Simulation summary

orthorhombic Sr3Ag3Zn2 in Cmcm; r2SCAN meta-GGA; electronic density of states at the Fermi level N(EF) 0.55 per eV per atom
orthorhombic SrLa2Te3 in Immm; r2SCAN+rVV10; electronic density of states at the Fermi level N(EF) 0.51 per eV per atom